Crystal	Space group	Functional	Room-temperature resistivity [micro-ohm cm]
zirconium tantalum nitride Zr3TaN4	Pmm2, no. 25	DFT (PBEsol)	17.3